Computed values

Within r2SCAN meta-GGA, Ba₉CN₁₀Nb₂O (P1̄) is found to have an average Ba Bader charge of 1.40 e, an average Nb Bader charge of 2.16 e, an average C Bader charge of 1.59 e, an average O Bader charge of -1.47 e and an average N Bader charge of -1.71 e.

Within r2SCAN meta-GGA, Y2CuAu3Ge4 (P-4m2) is found to have a mean Bader atomic volume of yttrium of 16.3 Å^3, a mean Bader atomic volume of copper of 14.1 Å^3, a mean Bader atomic volume of gold of 24.3 Å^3 and a mean Bader atomic volume of germanium of 18.2 Å^3.

Within r2SCAN meta-GGA, Zr5SiSb2 (I4/mcm) is found to have an incompressibility of 123 GPa.

MnPt9Ge2 (P4/mmm) was studied in r2SCAN meta-GGA, where its mean Bader atomic volume of manganese equals 9.6 Å^3, its mean Bader atomic volume of platinum equals 16.5 Å^3 and its mean Bader atomic volume of germanium equals 11.9 Å^3.